Calculated properties

At the GGA-PBE level, GaInBN3 (space group P3m1) shows a theoretical minimum direct band gap of 0.764 eV.
At the PBE+D3(BJ) level, ordered Zn0.75Hg0.25Se (space group Pm) shows a theoretical minimum direct band gap of 0.495 eV.